binary-encounter-Bethe (BEB) theory on G0W0 levels//ωB97X-D3(BJ) predicts that gaseous SeCl(NHMe) (name: chloro(methylamido)selenium) (remark: this method missed its lab check) has a maximum total electron-impact ionization cross section of 13.4 Å².